First-principles data

Q: What does r2SCAN+rVV10 give for the reaction B2H6 → B2H6* (in which its B-H bond parts) on amorphous Si3N4 with 4.3 NH2 and 4.3 NH per nm² (1.16 nm² cell) (remark: one patch of a glass that a learned potential made; the slab has a lower form)?
A: The B–N separation at the saddle point for the bond that forms is 2.23 Å, the d_TS(B–H) of the bond cleaved in the reaction is 1.53 Å, the lower bound on the saddle-point imaginary frequency is 239 cm^-1 and the zero-point energy difference between the transition state and the separated reactants is 0.04 eV.